{"compound": "CsRb3Tl2Ag2Te4", "space_group": "Pm", "method": "HSE06 hybrid DFT", "⟨d_NN⟩ (Ag site, 3-fold coordination) [Å]": 2.800}